DFT results

Calculations on tetragonal MgY$_{2}$Rh [P4/mmm, tetragonal] with optB88-vdW yield a D(E) averaged from about 0.2 eV below to about 0.2 eV above E$_{F}$ of 0.837 states/eV per atom.
With HSE06, we obtain for NbNi2 [Fd-3m] a D(E) averaged from about 0.2 eV below to about 0.2 eV above E$_{F}$ of 1.397 states/eV per atom.
Calculations on TiRh5 [Cmmm] (-1% uniaxial strain along [001]) with r²SCAN yield a D(E) averaged from about 0.2 eV below to about 0.2 eV above E$_{F}$ of 1.022 states/eV per atom, a strain energy of 1.150 meV atom⁻¹ and a uniaxial stress σ (positive in tension) of -2.627 GPa.
With WC, we obtain for tetragonal HfTa$_{3}$Nb$_{4}$ [P4/mmm, tetragonal] a D(E) averaged from about 0.2 eV below to about 0.2 eV above E$_{F}$ of 1.558 states/eV per atom.
Calculations on Ga3Al2AsSb4 [R3m] with PBEsol yield a D(E) averaged from about 0.2 eV below to about 0.2 eV above E$_{F}$ of 0.039 states/eV per atom.
With LDA, we obtain for hexagonal InSnSb [P6$_{3}$mc, hexagonal] (+1.2% uniaxial strain along [0001]) a D(E) averaged from about 0.2 eV below to about 0.2 eV above E$_{F}$ of 0.429 states/eV per atom.
With optB88-vdW, we obtain for orthorhombic BaAuAs$_{2}$ [Cmcm, orthorhombic] a D(E) averaged from about 0.2 eV below to about 0.2 eV above E$_{F}$ of 0.409 states/eV per atom.
Calculations on TiAg3Se4 [P-43m] with LDA yield a D(E) averaged from about 0.2 eV below to about 0.2 eV above E$_{F}$ of 0.697 states/eV per atom.